Calculated properties

* wurtzite-type GaN with magnesium substituted on 16.7% and zirconium on 16.7% of the cation sites, (0001)-oriented film at +2% biaxial strain, single Ga32Mg8Zr8N48 special quasirandom structure: r2SCAN+rVV10 (remark: not checked against measurements) kt2 (electromechanical coupling) 17.8 %
* alpha-aluminum oxide, germanium at the aluminum position complexed with carbon at the aluminum position, charge +2, C3 symmetry, local vibrational mode: the highest of 2, 2-fold degenerate: r²SCAN fractional contribution of the defect's carbon atom to the kinetic energy of the mode 0.75, proportion of the vibrational mode's kinetic energy carried by an O neighbour 1.30 Å away from the C of the defect (greatest share of 3 such neighbours) 0.07, mode kinetic energy fraction on O at 1.30 Å from the defect C atom (2nd highest value among 3 such neighbors) 0.07, proportion of the vibrational mode's kinetic energy carried by an O neighbour 1.30 Å away from the C of the defect (3rd greatest share of 3 such neighbours) 0.07
* F on O's site in amorphous Ga-Zn oxide (Ga:Zn = 5:1), at an O site originally bonded to Ga at 1.79 Å, Ga at 1.88 Å, Ga at 1.91 Å: HISS (remark: a learned potential made the glass; not checked against measurements; one site in one model) (+/-) transition level below the conduction band 0.96 eV
* zinc-blende GeSi (F-43m, No. 216), erbium at the germanium position: HSE nearest-neighbour Er–Si distance, charge state +1 2.68 Å, off-centre displacement of the Er atom at charge +1 1.03 Å, nearest-neighbour Er–Si distance, charge state 0 2.71 Å, off-centre displacement of the Er atom at charge 0 1.06 Å, nearest-neighbour Er–Si distance, charge state -1 2.74 Å, off-centre displacement of the Er atom at charge -1 1.05 Å
* surface reaction Al(N(CH3)2)(CH3)(ads) → Al(N(CH3)2)(ads) + CH3(ads) on the Al termination of Al3Ti(110): RPBE//rev-vdW-DF2 activation energy (E_a) relative to the adsorbed reactant state 1.22 eV
* gaseous TaMe4⁺, singlet, cation of: tetramethyltantalum: ωB97X-D3(BJ) tantalum–carbon distance (centre to ligand) 2.084 Å, smallest angle between two Ta–C bonds at the same Ta atom 109 degrees, largest ∠C–Ta–C 110 degrees
* gas-phase reaction SnH(NMe2)3 → Sn(NMe2)3 + H: a collision-limit estimate on r2SCAN-D4//PBE0-D3(BJ) (remark: not checked against measurements) log₁₀ of the upper-bound high-pressure-limit rate coefficient in s⁻¹ at 200 °C -10.8, log₁₀ of the upper-bound high-pressure-limit rate coefficient in s⁻¹ at 300 °C -6.0, log₁₀ of the upper-bound high-pressure-limit rate coefficient in s⁻¹ at 400 °C -2.6
* RhCl2* → RhCl* + Cl* on Rh(111) already carrying 9.9 × 10¹⁴ O adatoms/cm², 1.01 nm² of surface per periodic cell: rev-vdW-DF2 (remark: this method puts whole depositions too far uphill; the layer rearranges into a higher form than its reference, and a lower one may exist; the search may have missed a lower arrangement of the layer) Δ_rE for separately adsorbed species 0.52 eV
* bare (-111)-oriented monoclinic HfO2 surface, recoil ejection of O from the surface, O atom 0.46 Å below the topmost atom, with 3 O-Hf bonds to the surface, recoil along the outward surface normal, 1.31 nm² cell, 0 K: PBEsol on r2SCAN geometries (remark: not checked against measurements) rigid dissociation energy for loss of neutral O (no atoms relaxed) 9.99 eV
* bulk LiF crystal (Fm-3m), etch reaction LiF(s) + H2(g) → LiH(g) + HF(g): rev-vdW-DF2//r2SCAN+rVV10 (remark: only r2SCAN+rVV10 has a lab check's verdict) energy of the overall reaction per atom removed 4.86 eV
* reaction Rh(acac)* → Rh(CH3C(O)CC(CH3)O)* + H* on Al/Rh-terminated RhAl(110), acac: acetylacetonate: optB88-vdW//rev-vdW-DF2 (remark: this method puts whole depositions too far uphill) Δ_rE for separately adsorbed species 0.12 eV
* near-interface In_Al in an a-Al2O3/a-InGaZnO4 stack, z = 0.8 Å into a-Al2O3 (z = 0 at interface 1), bonding neighbors: 4 O: TASK (remark: one site in one model; shallow levels aren't counted) only stable charge state within the gap of amorphous InGaZnO4 0.00 e